DFT results

rev-vdW-DF2//r2SCAN+rVV10 predicts that fluorinated anatase TiO2(001), with 4.7 terminal F per nm², after replacing 2.3 O per nm² by 2 F each (1.28 nm² cell) (remark: a rebuilt layer, which a real surface needn't reach) has a vacuum-level shift ΔE_vac from the unmodified surface, with the slab-interior potential as reference of 0.10 eV. r2SCAN gives a Ga atom (bonded to 4 O; 3.29 Å from the defect) at interstitial H (charge -1; as a hydroxyl; nearest metals Ga at 2.5 Å, Zn at 2.6 Å, Ga at 2.7 Å, Zn at 2.8 Å and Ga at 3.0 Å) in amorphous oxide of Ga and Zn in the atomic ratio 5:1 (remark: such values missed their lab check; a learned potential made the glass; metals trap two of the electrons) a ⁷¹Ga NMR quadrupolar coupling parameter C_Q of 16.3 MHz and a η_Q of 0.82. r2SCAN predicts that the Zn_Al defect in corundum (Al₂O₃) (spin-polarized, total moment 1 μB at charge state 0 and 0 μB at charge state -1) (remark: from an extrapolated curve; such values missed their lab check) has a relaxation energy in charge state 0, from the equilibrium geometry of charge state -1 of 0.67 eV and a mean number of phonons emitted (Huang–Rhys factor) on relaxing in charge state 0 from the charge -1 geometry of 9.6. HISS gives carbon in place of silicon close to where SiO₂ meets the polar surfaces of the 4H polytype of SiC (4H-SiC(000-1)/a-SiO₂, C face, interface 2, 2.3 Å into a-SiO₂, site coordinated by 4 O) (remark: one site in one model; shallow levels aren't counted; includes a wider rearrangement of the stack; involves a charge that breaks a bond of the interface's own) a most stable defect charge state at the valence-band edge of 4H-SiC of 1 e and a defect charge state with the Fermi level at the conduction band edge of 4H-SiC of -2 e. PBEsol on HSE06 geometries gives N on O's site next to Sc on Zr's site in monoclinic ZrO2 [P21/c] (charge +1, spin 1/2, on the O site with 3 Zr at a mean 2.09 Å, about C1 symmetry, nucleus: O with 3 Zr at 2.06 to 2.13 Å, 2.75 Å from the atom with the most spin) an isotropic ¹⁷O hyperfine constant A_iso of -7.50 MHz, a uniaxial hyperfine constant b of the oxygen-17 nucleus (A∥ = a + 2b) of -5.46 MHz, a ¹⁷O quadrupolar coupling constant C_Q of -0.72 MHz and a local spin population from Voronoi analysis of 0.034 electrons. r2SCAN+rVV10//rev-vdW-DF2 gives SiBrN(CH₃)₂(ads) → SiN(CH₃)₂(ads) + Br(ads) on tetragonal MoSi₂(110) (Mo/Si termination) (remark: the same calculation in rev-vdW-DF2 missed its lab check; the saddle has no imaginary mode on a rigid slab) an activation barrier relative to the adsorbed reactant of 0.57 eV. PBEsol gives perovskite SrHfO3 with 2 Na for Sr and 1 O vacancy in 8 formula units (lowest arrangement found, stress-free, space group Pm, pseudocubic axes a ≤ b ≤ c) (remark: not checked against measurements; includes local shifts around the defects) an average polar displacement of Hf along a of 0.021 Å, an average polar displacement of Hf along b of 0.007 Å, a mean polar displacement Δ_Hf along c of 0.000 Å and an ionic polarization calculated from formal charges of 5.2 μC/cm². ωB97X-D3(BJ) predicts that an intermediate of the gas-phase protolysis Ru(C2H5)Cp(CO)2 + H2O2 → Ru(OOH)Cp(CO)2 + C2H6 (singlet, in which the incoming O or N is bound to a CO's carbon) has a relative entropy at 298 K and 1 bar (vs. separated reactants) of -156.2 J/(mol K), a C–O distance for the extra bond between the two reactants of 1.37 Å, an order of the additional carbon-oxygen bond between the two reacting species from Mayer analysis of 0.94 and an overall charge on the first reactant's atoms by Hirshfeld (stockholder) partitioning of 0.06 e. r2SCAN ΔSCF on r2SCAN+rVV10 geometries predicts that a C atom (bonded to N and 2 C) of intact adsorbed aniline on hydroxylated hexagonal La₂O₃(0001) surface at a coverage of 10.0 OH nm⁻² (surface coverage 0.83 nm⁻²) (remark: not checked against measurements; one of several forms of this termination; the surface is metastable, as it has a lower form; a bond of the surface opens) has an initial-state part of the C 1s shift (relative to C bonded to N and 2 C in gaseous aniline) of 0.10 eV. DD-PBE0 on HSE06 geometries gives S on Si's site next to interstitial F in diamond cubic Si [Fd-3m] (charge 0, spin 1/2, about Cs symmetry) (remark: probably depends on the cell's size; sensitive to the k-mesh) a sum of F atomic spin populations of 0.02 electrons, a sum of S atomic spin populations of 0.03 electrons and a sum of Si atomic spin populations of 0.95 electrons. optB88-vdW//rev-vdW-DF2 predicts that (CH3)3CNH2 adsorbed on Ir(111) precovered with 2.5 Me-amd per nm² (1.61 nm² cell, Me-amd: N,N'-dimethylacetamidinate) (remark: the same calculation in rev-vdW-DF2 missed its lab check on clean surfaces) has a chemisorption or physisorption energy (negative if bound) of -1.16 eV. DD-PBE0 on HSE06 geometries predicts that the (Ga_Al–Ti_Al) defect complex in AlN (charge 0, spin 1/2, about C1 symmetry, nucleus: Al with 4 N at 1.86 to 1.90 Å, 3.17 Å from the atom with the most spin) (remark: the isotropic part lacks core polarization) has a ²⁷Al isotropic hyperfine coupling constant of 15.1 MHz and a b(²⁷Al) = (A_∥ − A_iso)/2 of 1.19 MHz. r2SCAN ΔSCF predicts that an In atom (with a share of the trapped electrons; neighbours O at 2.07, 2.13 and 2.21 Å; nearest metal In at 2.84 Å; 1.78 Å from the defect) at an O vacancy with one H 4.2 Å away (charge -1; as H on metal; the missing O was bonded to 2 In and 1 Zn; the metals nearest to the vacant site are In at 1.6 Å, In at 1.8 Å, Zn at 2.2 Å, Zn at 2.6 Å and In at 3.4 Å) in low-density amorphous InGaZnO₄ (5.24 g/cm³) (remark: not checked against measurements; a learned potential made the glass; metals trap two of the electrons, and in HSE06 such forms are almost never as stable as charge +1; without the cell's charged background, about 0.2 eV higher per unit of positive charge) has an In 3d XPS binding energy shift vs. the mean over In atoms in the defect-free film of -0.14 eV. rev-vdW-DF2 gives Sn-substitutional Pb in freestanding ML 1T-SnSe₂ (remark: such values missed their lab check) a (0/1-) thermodynamic transition level above the valence band edge of 0.74 eV, a (0/1-) thermodynamic transition level below the conduction band edge of -0.02 eV, a (0/-1) charge transition level relative to the vacuum level of -5.44 eV, a (1-/2-) thermodynamic transition level above the valence band edge of 1.27 eV, a (1-/2-) thermodynamic transition level below the conduction band edge of -0.55 eV and a (-1/-2) charge transition level relative to the vacuum level of -4.91 eV. ωB97X-D3(BJ) gives the prereaction complex for gas-phase formation of W(OH)₃Cl₃ and HCl from W(OH)₂Cl₄ and H₂O by protonolysis (singlet spin state) a relative entropy at 298 K and 1 bar (vs. separated reactants) of -125.1 J/(mol K), a H–O distance for the extra bond between the two reactants of 1.55 Å, an order of the additional hydrogen-oxygen bond between the two reacting species from Mayer analysis of 0.20 and an overall charge on the first reactant's atoms by Hirshfeld (stockholder) partitioning of -0.13 e. PBE0-D3(BJ)/SMD//B3LYP-D4 predicts that the aqueous cleavage of the Si-N bond of Si(SiH3)3-NHSiH3 (a cluster model of silicon-rich nitride) by F⁻ (associative pathway, 3 additional explicit waters, etchant concentration 1 mol/L) (remark: this method missed its lab check; the vibrations don't confirm a saddle; ωB97M-V's Si-N barriers are far below those from measured etch rates) has a Gibbs free energy of activation ΔG‡ at 25 °C for the greatest climb from the reactants or any previously reached minimum of 80.9 kJ mol⁻¹ and a log10 k (Eyring, per bond, k in s⁻¹, 25 °C, 1 M etchant) of -1.4. PBEsol with a finer k-mesh on r2SCAN+rVV10 geometries predicts that a shorted capacitor of wurtzite ZnO (0001) between N-ended ZrN(111) electrodes (8 cation planes thick, rock-salt ZrN strained to fit the film, abrupt single-domain model) (remark: the same calculation in HSE06 missed its lab check; carriers spilled into the film in r2SCAN+rVV10, so barriers and fields reflect a pinned band edge, not the interface) has an electron SBH at the interface on the tail side of the polarization vector of 0.89 eV, an E_C − E_F at the interface that the polarisation points towards of -0.24 eV, a hole injection barrier at the electrode from which the polarization points away of -0.17 eV and an E_F − E_V at the interface that the polarisation points towards of 0.96 eV. r2SCAN gives an O atom (bonded to 1 In and 2 Ga; 3.26 Å from the defect) at an O vacancy (charge 0; the missing O was bonded to 2 In and 1 Ga; nearest metals Ga at 1.6 Å, In at 2.0 Å, In at 2.6 Å, In at 3.1 Å and In at 3.4 Å) in amorphous In-Ga oxide (In:Ga = 2:1) (remark: not checked against measurements; a learned potential made the glass; with the core hole its sign may differ) an initial-state oxygen 1s core-electron binding energy minus its mean value in the film without defects of 0.09 eV and a defect-induced initial-state shift in the O 1s binding energy of the same atom of -0.18 eV. HSE06 gives a Ge vacancy near the interface of HfO2 on Ge(001) (3.2 Å into the Ge from interface 1, the upper (001) face of Ge against HfO2, at a site bonded to 4 Ge) (remark: one site in one model; shallow levels aren't counted; includes a wider rearrangement of the stack) a q(E_F = E_VBM), Ge of 2 e and a thermodynamically stable charge state for E_F at the Ge CBM of 1 e. r2SCAN on r2SCAN+rVV10 geometries gives the reaction Si-O + H2S → Si-SH + H-O of one molecule with one Si-O bond in fluorosilicate glass (SiOF) with 7% F (modelled as Si36F8O68) (at one 1.61 Å bond picked as typical, with the attacked Si bonded to 4 O, and the leaving O to 2 Si at an angle of 168° to the bond) (remark: barely checked against measurements; the glass is a bond-switching model; probably about 0.2 eV too low, to judge by coupled cluster on molecules) a saddle-point energy (isolated molecule + pristine glass taken as zero) of 2.45 eV and an E_TS − E(lowest state of the molecule beside the bond) of 1.99 eV. r2SCAN on HSE06 geometries predicts that Mg on Si's site next to interstitial C in 4H-SiC [P63mc] (4H polytype, charge +1, spin 1/2, on the quasi-cubic site of Si, about Cs symmetry, nucleus: Mg with 5 C at 1.89 to 2.11 Å and 3 Si at 2.32 to 2.55 Å, part of the defect, 1.91 Å from the atom with the most spin) (remark: the isotropic part lacks core polarization) has a ²⁵Mg isotropic hyperfine coupling constant of -2.48 MHz and a b(²⁵Mg) = (A∥ − a)/2 of -1.67 MHz. r2SCAN+rVV10 gives t-Hf₀.₂₅Zr₀.₇₅O₂:Ba (P42/nmc) with 3.12% Ba on the cation sublattice and 1.56% charge-compensating V_O on the O sublattice (zero external stress, random alloy modelled by one Zr₂₄Hf₇BaO₆₃ SQS) an average effective coordination number of Ba of 8.2, an average first-shell bond length of Ba of 2.617 Å, an average effective coordination number of Zr of 6.7, an average first-shell bond length of Zr of 2.154 Å, an average effective coordination number of Hf of 6.4 and an average first-shell bond length of Hf of 2.125 Å. rev-vdW-DF2//r2SCAN+rVV10 predicts that the etch step ClF3(g) → ClF (near the surface, with no covalent bond to it) + F (on 1 As) + F (on 1 In) (ClF3 breaking its Cl-F bond) on bare In0.5Ga0.5As(110) (1.46 nm² cell) (remark: not checked against measurements; a lower product lies off this path; the alloy is an ordered stand-in) has a reaction energy from separated reactants to product of -4.04 eV. harmonic transition-state theory on optB88-vdW//rev-vdW-DF2 gives HCOOH* decomposition to CHOH* and O* on the (111) face of rhodium carrying 1.3 acetylacetonate groups per square nanometer (1.57 nm² cell, acac: acetylacetonate) (remark: the same calculation in rev-vdW-DF2 missed its lab check on clean surfaces' barriers; the barrier may be too high, as the path starts above the reactants' lowest state) a log10 of the forward rate coefficient in s⁻¹ at 200 °C of 1.0, a log10 of the forward rate coefficient in s⁻¹ at 300 °C of 2.9, a log10 of the forward rate coefficient in s⁻¹ at 400 °C of 4.3 and a log10 of the reverse reaction rate per site in s⁻¹ at unit coverages and 300 °C of 4.2. PBEsol on HSE06 geometries predicts that the V_O defect in zircon (ZrSiO₄) (charge +1, spin 1/2, about Cs symmetry, nucleus: O with 1 Si at 1.61 Å and 2 Zr at 2.15 to 2.30 Å, 1.61 Å from the atom with the most spin, mean of 2 alike) (remark: this charge is never the stable one) has an isotropic ¹⁷O hyperfine constant A_iso of -25.3 MHz, a uniaxial hyperfine constant b of the oxygen-17 nucleus (A∥ = a + 2b) of -8.68 MHz, a ¹⁷O quadrupolar coupling constant C_Q of -2.86 MHz and a local spin population from Voronoi analysis of 0.054 electrons. LAK with a full core hole on r2SCAN geometries predicts that an O atom (neighbours Zn at 1.89 Å (which has 3 O), Zn at 1.99 Å (4 O), In at 2.16 Å (4 O), In at 2.28 Å (6 O); 2.69 Å from the defect) at an O vacancy (charge 0; the missing O was bonded to 2 In and 2 Zn; nearest metals Zn at 1.6 Å, In at 1.9 Å, In at 2.2 Å, Zn at 2.4 Å and In at 3.5 Å) in amorphous In-Ga-Zn oxide (In:Ga:Zn = 2:1:1) (1 eV broadening, energy scale calibrated to ZnO's measured peak) (remark: such values missed their lab check; a learned potential made the glass) has an O K-edge absorption threshold (taken at a cross-section of 0.25 Mb) of 531.46 eV, a spectral centroid E_c of the oxygen K-edge absorption in the range 528 to 548 eV of 538.19 eV, an O K-edge XANES peak energy (peak 1 of 2) of 535.0 eV and a hν at the 2nd of 2 O K-edge absorption maxima of 538.7 eV. transition-state theory on PBE0-D3(BJ) on r2SCAN+rVV10 geometries predicts that one H2 molecule in a-MgAl₂O₄ (remark: not checked against measurements; a learned potential made the glass; uncertain by an order of magnitude or more; a real film may be far more permeable; in some cells a lower path may be missing) has a log10 permeability in mol/(m s Pa) at 25 °C (dilute-gas limit, median of 5 cells) of -44.9, a log10 permeability in mol/(m s Pa) at 200 °C (dilute-gas limit, median of 5 cells) of -33.3 and a log10 permeability in mol/(m s Pa) at 400 °C (dilute-gas limit, median of 5 cells) of -27.4. RPBE on rescaled r2SCAN geometries gives a free-standing 0.97 nm diameter [10-10] nanowire of TaSi2 [P6222] (42 atoms per repeat, as Ta14Si28) (remark: this method missed its lab check on elements' work functions; partly reconstructed from the ideal cut) a work function of 4.25 eV. LAK on r2SCAN geometries gives an O atom (bonded to 3 Ga; 3.52 Å from the defect) at an O vacancy holding one H (charge -1; as H on metal; the missing O was bonded to 2 Ga and 1 Zn; nearest metals Ga at 1.3 Å, Ga at 1.7 Å, Zn at 2.1 Å, Ga at 3.0 Å and Ga at 3.5 Å) in amorphous indium gallium zinc oxide with an atomic ratio of In:Ga:Zn = 1:4:1 (remark: such values missed their lab check; a learned potential made the glass; metals trap two of the electrons, and in HSE06 such forms are almost never as stable as charge +1) a ¹⁷O QCC (C_Q) of 5.80 MHz. r2SCAN ΔSCF on r2SCAN+rVV10 geometries gives a C atom (bonded to 3 H and N; one of 6 alike) of intact adsorbed Al(NMe2)3 on amorphous HfO₂ with 6.7 OH groups/nm² (surface coverage 0.84 nm⁻²) (remark: its lab check passed, but had no case like this; one small patch, and a learned potential made the glass; at best metastable, as a reacted form is lower) a BE(C 1s) relative to E_vac of the surface prior to adsorption (single-line experimental calibration) of 289.97 eV. HSE06 predicts that the (F_O–V_O) defect complex in rutile GeO₂ (charge 0, spin 1/2, about C2v symmetry, nucleus: O with 3 Ge at 1.87 to 1.92 Å, 4.44 Å from the atom with the most spin, mean of 2 alike) has an isotropic ¹⁷O hyperfine constant A_iso of -3.60 MHz, a uniaxial hyperfine constant b of the oxygen-17 nucleus (A∥ = a + 2b) of -0.52 MHz, a ¹⁷O quadrupolar coupling constant C_Q of 7.90 MHz, a quadrupolar asymmetry parameter η_Q of 0.13, a local spin population from Voronoi analysis of 0.003 electrons and an integrated p spin density inside the atomic PAW sphere of 0.002 electrons. HSE06+D3(BJ) predicts that interstitial H near the interface of amorphous Al2O3 on SnO(001) (host a-Al₂O₃, depth from interface 1: 0.4 Å, bonded neighbors: 1 O at q = +1, 1 Sn at q = -1) (remark: one site in one model; shallow levels aren't counted) has a thermodynamically stable charge state for all Fermi levels in the SnO gap of 1 e.